{"compound": "gaseous SnF2Cl", "system": "name: chlorodifluorotin", "method": "B2GP-PLYP-D3(BJ)//ωB97X-D3(BJ)", "remark": "not checked against measurements", "IE_v [eV]": 10.54, "IE_ad [eV]": 9.54, "vertical EA [eV]": 3.46, "adiabatic electron affinity Eea [eV]": 4.17, "E(neutral) − E(anion) at the anion's equilibrium geometry [eV]": 4.63}
{"compound": "reaction RhO(cod)* → RhO* + cod* on Rh(111)", "system": "cod: 1,5-cyclooctadiene", "method": "r2SCAN+rVV10//rev-vdW-DF2", "remark": "the same calculation in rev-vdW-DF2 missed its lab check; DFT didn't follow the whole path; the slab's lower magnetic state isn't used", "reaction barrier measured from the adsorbed reactant [eV]": 1.83}
{"compound": "gas-phase dissociation GaMe2(NHtBu) → GaMe(NHtBu) + CH3", "method": "PBE0-D3(BJ)//ωB97X-D3(BJ)", "remark": "not checked against measurements", "bond dissociation energy D_0 [eV]": 3.13}
{"compound": "p(2×2)-O/Ir(111) (0.25 ML, fcc hollow)", "system": "O atom (bonded to C, and to Ir of the surface) of intact adsorbed CF3COOH, adsorbed at an areal density of 0.98/nm²", "method": "r2SCAN+rVV10", "remark": "at best metastable, as a reacted form is lower; a bond of the surface opens", "r(O-C) [angstrom]": 1.33, "O(adsorbate)-Ir(surface) bond distance [angstrom]": 2.02, "height along the surface normal, measured from the adsorbate-free slab's topmost heavy atom [angstrom]": 0.8}
{"compound": "Pca2₁ Hf0.5Zr0.5O2 with 6.25% Te on the cation sites", "system": "cell relaxed to zero stress, single Hf15Zr15Te2O64 SQS, all units switched together via the tetragonal structure", "method": "DFT-LDA", "remark": "the same calculation in r2SCAN+rVV10 missed its lab check; real films switch at far lower fields", "Ec (intrinsic, max. path slope, forward) [MV/cm]": 20.7, "intrinsic Ec from the steepest slope of the path (backward) [MV/cm]": 20.1}
{"compound": "saddle point for the gas-phase MoOF4 + Si2H6 → MoH(O)F3 + SiH3SiH2F ligand-exchange reaction", "system": "singlet PES", "method": "ωB97X-V", "imaginary-mode wavenumber (magnitude) [cm⁻¹]": 208, "Mo–Si distance for the extra bond between the two reactants [angstrom]": 3.04, "Mayer bond index of the additional Mo–Si bond joining the two reactants": 0.23, "q_Hirshfeld (first reactant fragment) [e]": -0.02}
{"compound": "N on O's site in amorphous In2O3", "system": "charge +1, as N bonded to an O, with O bonded to In at 2.09 Å, In at 2.29 Å, and N bonded to In at 2.17 Å, In at 2.18 Å, In at 2.34 Å", "method": "r2SCAN meta-GGA", "remark": "a learned potential made the glass", "O–N bond length [angstrom]": 1.538, "ω_max of the defect (harmonic, host fixed) [cm⁻¹]": 722, "q_Bader of that O [e]": -0.90, "q_Bader of that N [e]": -0.86}
{"compound": "the reaction SiHI2* → SiHI* + I* on Si-terminated Mo3Si(110)", "method": "RPBE//rev-vdW-DF2", "remark": "not checked against measurements", "ΔE_rxn (species adsorbed separately) [eV]": -0.07}
{"compound": "the gas-phase protolysis MoOCl4 + (CH3)2NNH2 → MoO(CH3N(CH3)NH)Cl3 + HCl", "method": "transition-state theory with Eckart tunneling on r2SCAN-D4//ωB97X-D3(BJ)", "remark": "the same calculation in ωB97M-V missed its lab check on rates; overstated, as the saddle lies below the reactants", "log10 k at 100 °C (high-pressure limit, k in cm³ molecule⁻¹ s⁻¹)": -9.9, "log10 k at 200 °C (high-pressure limit, k in cm³ molecule⁻¹ s⁻¹)": -10.9, "log10 k at 300 °C (high-pressure limit, k in cm³ molecule⁻¹ s⁻¹)": -11.7, "log10 k at 400 °C (high-pressure limit, k in cm³ molecule⁻¹ s⁻¹)": -12.2}
{"compound": "H-covered GaP(001), 2×2 reconstructed", "system": "reaction In(CH3)3(g) + H* → In(CH3)2* + CH4(g) (exchange with a surface group; the molecule's C atom bonds to the surface group's H atom, and the rest of the molecule stays on the surface) at a surface P atom, each dimer carrying one hydrogen atom, supercell area 1.18 nm²", "method": "transition-state theory on rev-vdW-DF2//r2SCAN+rVV10", "remark": "not checked against measurements", "log10 of the reaction rate per free site in s⁻¹ from the gas at 1 Torr and 400 °C": 0.2, "log10 of the reaction rate per free site in s⁻¹ from the gas at 1 Torr and 550 °C": 0.2, "log10 of the reaction rate per free site in s⁻¹ from the gas at 1 Torr and 700 °C": 0.2, "log10[k(400 °C)/s⁻¹], starting from the adsorbed state": 7.0, "log10[k(550 °C)/s⁻¹], starting from the adsorbed state": 8.0, "log10[k(700 °C)/s⁻¹], starting from the adsorbed state": 8.7}
{"compound": "O on B's site beside an adatom of H in free-standing monolayer h-BN", "method": "HSE06 hybrid DFT", "remark": "the same atoms are lower as another defect; such sites, shapes and spins missed their lab check", "shortest O–N bond length, charge state 0 [angstrom]": 1.43, "atomic charge of O by Bader partitioning, total charge 0 [e]": -0.39, "shortest H–N bond length, charge state 0 [angstrom]": 1.00, "atomic charge of H by Bader partitioning, total charge 0 [e]": 0.40, "net magnetic moment from spin at q = -1 [μ_B]": 1, "shortest O–N bond length, charge state -1 [angstrom]": 1.29}
{"compound": "an isolated pair of neutral Sr and Sn atoms", "system": "lowest electronic state found, relative to the separate atoms", "method": "scalar-relativistic r2SCAN", "remark": "not checked against measurements", "pair interaction energy at an interatomic distance of 0.7 Å [eV]": 961.6, "pair interaction energy at an interatomic distance of 0.8 Å [eV]": 580.6, "pair interaction energy at an interatomic distance of 0.9 Å [eV]": 359.2, "pair interaction energy at an interatomic distance of 1 Å [eV]": 231.4, "pair interaction energy at an interatomic distance of 1.1 Å [eV]": 154.3, "pair interaction energy at an interatomic distance of 1.2 Å [eV]": 105.3}
{"compound": "indium arsenide (InAs)", "space_group": "F-43m", "system": "germanium on an indium site at a coherent twin boundary (CTB) on (111), rotation-type twin, total supercell charge +1", "method": "r2SCAN meta-GGA", "remark": "not checked against measurements", "dopant segregation energy at the site closest to the fault plane, taken from the side of the polar fault with the lower dopant energy, negative values meaning segregation is favored [eV]": 0.024, "dopant segregation energy at the most favorable site near the fault, taken from the side of the polar fault with the lower dopant energy, negative values meaning segregation is favored [eV]": -0.003}
{"compound": "non-crystalline In–Ga–Zn oxide with [In]:[Ga]:[Zn] = 3:1:1", "system": "Ga atom (bonded to 4 O at 1.83 to 1.89 Å) (the lower in coupling of 2 such), pristine structure from quench run 1", "method": "HSE06 on r2SCAN geometries", "remark": "such values missed their lab check; a learned potential made the glass", "C_Q(⁷¹Ga) [MHz]": 16.4}
{"compound": "monoclinic zirconia", "system": "Cr atom occupying a Zr lattice site, spin magnetic moments of 0 and 1 μB in charge states +2 and +1, respectively", "method": "DD-r2SCAN", "remark": "the same atoms are lower as another defect; the spin is unsure; a lower electronic state was found; such values missed their lab check", "Franck–Condon energy EFC in final charge state +2, from the ground-state geometry of initial charge state +1 [eV]": 1.19, "S (q = +2, from the q = +1 geometry)": 27, "effective phonon energy ħΩ in charge state +2, along the +2/+1 configuration coordinate [meV]": 39, "Franck–Condon energy EFC in final charge state +1, from the ground-state geometry of initial charge state +2 [eV]": 1.26, "S (q = +1, from the q = +2 geometry)": 37, "effective phonon energy ħΩ in charge state +1, along the +2/+1 configuration coordinate [meV]": 29}
{"compound": "α-cristobalite SiO2(101) with 4.9 Cl per nm²", "system": "aniline adsorbed, 1.63 nm² cell", "method": "r2SCAN+rVV10", "dipole moment change per cell upon adsorption (positive end outward = positive) [e Å]": -0.02, "adsorption-energy ZPE correction [eV]": 0.02, "harmonic entropy change of adsorption, ΔS_ads(250 °C, 1 bar) [J/(mol K)]": -155}
{"compound": "rutile iridium oxide", "method": "DFT (PBEsol)", "remark": "not checked against measurements", "ballistic conductance per unit area across the (001) plane [×10¹⁵ S/m²]": 0.535, "ballistic conductance per unit area across the (100) plane [×10¹⁵ S/m²]": 0.690, "ballistic conductance per unit area across the (110) plane [×10¹⁵ S/m²]": 0.653, "ballistic conductance per unit area across the (101) plane [×10¹⁵ S/m²]": 0.588, "ballistic conductance per unit area across the (111) plane [×10¹⁵ S/m²]": 0.616, "ballistic conductance per area, mean over all planes [×10¹⁵ S/m²]": 0.633}
{"compound": "hydroxylated (-111) face of monoclinic-phase HfO2 bearing 2.3 terminal and 2.3 bridging OH groups per square nanometer", "system": "Si atom (bonded to 3 C and Cl) of intact adsorbed SiMe3Cl, adsorbed at an areal density of 0.76/nm²", "method": "PBEsol ΔSCF on r2SCAN+rVV10 geometries", "remark": "not checked against measurements; at best metastable, as a reacted form is lower", "Si 2p3/2 CLS (ref.: Si bonded to 3 C and 1 Cl in gas-phase TMSCl) [eV]": -0.21}
{"compound": "uncovered (110) face of molybdenum", "system": "O atom (in Cl3MoO; bonded to Mo) of the adsorbed product of the step MoOCl4 → MoOCl3* + Cl*, adsorbed at an areal density of 0.89/nm²", "method": "PBEsol ΔSCF on r2SCAN+rVV10 geometries", "remark": "its lab check passed, but had no case like this; the product may have lower forms", "Fermi-referenced O 1s XPS binding energy calibrated to a single measured peak [eV]": 529.73}
{"compound": "cubic boron arsenide", "space_group": "F-43m", "system": "Cr atom occupying a B lattice site, q = +1, 2 unpaired spins", "method": "r2SCAN meta-GGA", "Cr–As interatomic distance (4 closest As neighbours) [angstrom]": 2.30, "stretching force constant between chromium and each of its 4 nearest arsenic atoms [eV/Å²]": 12.5}
{"compound": "the gas-phase dissociation Sc(NH2)2⁻ → Sc(NH2) + NH2⁻", "method": "ωB97M-V//ωB97X-D3(BJ)", "remark": "not checked against measurements", "ΔE_diss(0 K) [eV]": 3.75}
{"compound": "TiTaN2", "space_group": "I41/amd", "system": "interstitial Co, an ordered alloy", "method": "r2SCAN meta-GGA", "partial charge on cobalt from Bader analysis [e]": 0.14, "Co site moment, m(Co) [μ_B]": 0.0, "trace of the relaxation volume tensor [Å³]": 16.0, "nearest Co–N separation [angstrom]": 1.86, "nearest Co–Ti separation [angstrom]": 2.09}
{"compound": "gaseous MnCp(NH2)⁻", "system": "quintet, anion of: amido(cyclopentadienyl)manganese", "method": "B2GP-PLYP-D3(BJ)//ωB97X-D3(BJ)", "remark": "spin-contaminated", "septet electronic energy relative to the quintet [eV]": 0.14}
{"compound": "SO2 on a clean germanium (100) surface, p(2×2) reconstruction with asymmetric (buckled) dimers", "system": "0.78 intact molecules per nm²", "method": "r2SCAN+rVV10", "net Bader charge of the adsorbate [e]": -0.83, "VL shift upon adsorption [eV]": 0.28}